DFT results

- Sn<sub>5</sub>Ge<sub>4</sub>Si<sub>7</sub> [Pm, no. 6], neutral Vac<sub>Sn</sub> (next to 1 Ge, 2 Si and 1 Sn), relative to the pure elements, supercell of 32 atoms: PET-OMAD-S (machine-learned potential) formation energy E<sub>f</sub> 0.72 eV
- Ge3SeTe2 [P3m1]: PET-MAD-S 1.6 (machine-learned potential) G<sub>H</sub> 22.98 GPa, Young's modulus E in the Hill approximation 55.47 GPa, second-order elastic constant C<sub>11</sub> 83.97 GPa, second-order elastic constant C<sub>12</sub> 19.48 GPa, second-order elastic constant C<sub>13</sub> 21.90 GPa, second-order elastic constant C<sub>33</sub> 28.44 GPa
- A15 Mo<sub>3</sub>Sn [Pm-3n, no. 223], In<sub>Sn</sub>, substitution level 1/8: DFT (r2SCAN) lattice parameter a 5.093 Å, average bond length at the dopant site (12 nearest neighbors) 2.847 Å, relative change in mean atomic volume -0.053 %
- TiNb8 [I4/mmm], Ta substituting for Nb (next to 6 Nb and 2 Ti), 1 in 24: DFT (PBEsol) energy of substitution 0.01 eV